Calculated properties

[DFT (PBE)] PrMnPb [#62]: ΔHf = -0.1 eV/atom
[SevenNet-l3i5 (machine-learned potential)] ordered In₁.₅Al₀.₅O₃ [#146], -2.4% axial strain in the [0001] direction: strain energy Es = 3.923 meV per atom, σ_uniaxial (tensile > 0) = -4.350 GPa
[DFT (PBE)] ordered Sn₀.₁₂₅Si₀.₃₇₅Ge₀.₅ [#156], (0001)-plane biaxial strain: +2.4%: lattice strain Δd/d0 of the (0001) planes = -0.635 %
[DFT (PBEsol)] Sn₄S₄SeTe₃ [#160]: a-axis length = 7.647 Å, c-axis length = 19.25 Å, ρ = 5.442 g cm⁻³, mean nearest-neighbor separation = 2.689 Å